First-principles data

1. Ca$_{2}$PdAu intermetallic (Fm$\bar{3}$m): PET-OMat-S (machine-learned potential) formation energy from the elements -0.74 eV per atom